Q: What does r2SCAN give for an O atom (bonded to 4 In; 3.77 Å from the defect) at interstitial H (charge +1; as a hydroxyl; nearest metals In at 2.4 Å, In at 2.4 Å, In at 2.5 Å, In at 2.7 Å and In at 3.5 Å) in amorphous In₂O₃ (remark: such values missed their lab check; a learned potential made the glass; the structure isn't a minimum in HSE06)?
A: The C_Q(¹⁷O) is -1.07 MHz and the EFG asymmetry parameter η is 0.85.

Task: estimate the HSE06 on r²SCAN geometries result for an O atom (bonded to 1 In and 2 Ga at 1.84 to 2.12 Å) in amorphous multicomponent oxide with In, Ga and Zn cations in a mole ratio of 1:4:1 (melt-quench model no. 6, without defects) (remark: such values missed their lab check; a learned potential made the glass; the sign means little, as η is near 1).
Answer: C_Q(¹⁷O) 4.81 MHz

Q: What does r2SCAN give for an O atom (bonded to 2 Ga and 1 Zn; 2.53 Å from the defect) at an O vacancy holding one H (charge +1; as H on metal; the missing O was bonded to 1 Ga and 2 Zn; nearest metals Zn at 2.0 Å, Ga at 2.1 Å, Zn at 2.3 Å, Ga at 2.9 Å and Ga at 3.2 Å) in amorphous Ga-Zn-O with Ga:Zn = 1:1 (remark: such values missed their lab check; a learned potential made the glass)?
A: The C_Q(¹⁷O) is 5.65 MHz and the EFG asymmetry parameter η is 0.29.

Task: estimate the r2SCAN result for an O atom (bonded to 2 In and 2 Zn at 1.92 to 2.20 Å) in amorphous In-Ga-Zn oxide (In:Ga:Zn = 5:1:3) (defect-free, quenched sample 5) (remark: such values missed their lab check; a learned potential made the glass).
Answer: C_Q(¹⁷O) 2.14 MHz and EFG asymmetry parameter η 0.25

Task: estimate the r2SCAN result for an O atom (bonded to 3 In; 2.64 Å from the defect) at interstitial H (charge -1; as H on metal; nearest metals In at 1.8 Å, In at 1.9 Å, In at 3.0 Å, In at 3.5 Å and Zn at 3.6 Å) in amorphous In-Zn oxide (In:Zn = 5:1) (remark: such values missed their lab check; a learned potential made the glass; usually not the lowest form at this charge).
Answer: C_Q(¹⁷O) 4.99 MHz and EFG asymmetry parameter η 0.57

Task: estimate the LAK on r²SCAN geometries result for an O atom (bonded to 2 Ga and 1 Zn; 3.58 Å from the defect) at interstitial H (charge +1; as a hydroxyl; nearest metals Ga at 2.3 Å, Ga at 2.8 Å, Ga at 2.9 Å, Zn at 2.9 Å and Ga at 3.1 Å) in amorphous Ga-Zn-O with Ga:Zn = 5:1 (remark: such values missed their lab check; a learned potential made the glass).
Answer: C_Q(¹⁷O) 4.96 MHz

Q: What does LAK on r²SCAN geometries give for an O atom (bonded to 2 In and 2 Zn; 3.51 Å from the defect) at an O vacancy (charge 0; the missing O was bonded to 4 In; nearest metals In at 1.4 Å, In at 2.0 Å, In at 2.4 Å, In at 2.5 Å and Zn at 3.3 Å) in amorphous In-Zn-O with In:Zn = 1:1 (remark: such values missed their lab check; a learned potential made the glass)?
A: The C_Q(¹⁷O) is 1.84 MHz.

Task: estimate the HSE06 on r²SCAN geometries result for an O atom (neighbours Ga at 1.93 Å (which has 5 O), In at 2.12 Å (6 O), In at 2.16 Å (6 O), In at 2.33 Å (5 O); 2.7 Å from the defect) at an O vacancy holding one H (charge +1; as H on metal; the missing O was bonded to 3 In and 1 Ga; nearest metals In at 2.1 Å, Ga at 2.2 Å, In at 2.2 Å, In at 2.5 Å and In at 3.4 Å) in amorphous In-Ga oxide (In:Ga = 3:1) (remark: such values missed their lab check; a learned potential made the glass).
Answer: C_Q(¹⁷O) 1.99 MHz and EFG asymmetry parameter η 0.20

Task: estimate the HSE06 on r²SCAN geometries result for an O atom (bonded to 1 In and 2 Ga; 2.80 Å from the defect) at an O vacancy with one H 3.1 Å away (charge -1; as H on metal; the missing O was bonded to 1 Ga and 2 Zn; the metals nearest to the vacant site are Zn at 1.6 Å, Ga at 1.6 Å, Zn at 2.2 Å, Zn at 2.6 Å and In at 3.3 Å) in amorphous multicomponent oxide with In, Ga and Zn cations in a mole ratio of 2:1:1 (remark: such values missed their lab check; a learned potential made the glass; the structure isn't a minimum in HSE06; it may ionize in a larger cell; metals trap two of the electrons, and in HSE06 such forms are almost never as stable as charge +1).
Answer: C_Q(¹⁷O) 5.53 MHz

Q: What does r2SCAN give for an O atom (bonded to 3 In and 1 Zn; 3.30 Å from the defect) at interstitial H (charge +1; as a hydroxyl; nearest metals Zn at 2.5 Å, In at 2.7 Å, In at 2.8 Å, In at 2.8 Å and In at 3.4 Å) in amorphous multicomponent oxide with In, Ga and Zn cations in a mole ratio of 10:1:1 (remark: such values missed their lab check; a learned potential made the glass)?
A: The C_Q(¹⁷O) is 2.36 MHz and the EFG asymmetry parameter η is 0.74.

Task: estimate the r2SCAN result for an O atom (bonded to 1 Ga and 2 Zn at 1.84 to 1.92 Å) in amorphous Ga-Zn-O with Ga:Zn = 1:2 (melt-quench model no. 6, without defects) (remark: such values missed their lab check; a learned potential made the glass).
Answer: C_Q(¹⁷O) 3.80 MHz and EFG asymmetry parameter η 0.50

Q: What does HSE06 on r²SCAN geometries give for an O atom (bonded to 3 Zn at 1.86 to 1.90 Å) in amorphous Ga-Zn-O with Ga:Zn = 2:1 (melt-quench model no. 3, without defects) (remark: such values missed their lab check; a learned potential made the glass)?
A: The C_Q(¹⁷O) is 5.67 MHz.